Simulation summary

Formula & Space group & Case & Theory & Remark & Isotropic ²⁹Si hyperfine coupling a [MHz] & Axial ²⁹Si hyperfine coupling b (A∥ = a + 2b) [MHz] \\
\hline
diamond cubic elemental silicon & Fd$\bar{3}$m, No. 227 & complex formed by a Cu interstitial and Zn at a substitutional site ($\mathrm{Cu_{i}}$–$\mathrm{Zn_{Si}}$), charge 0, spin 1/2, about Cs symmetry, nucleus: Si with 4 Si at 2.36 to 2.37 Å, 3.82 Å from the atom with the most spin, mean of 2 alike & HSE06 & the isotropic part lacks core polarization & -12.8 & -4.21 \\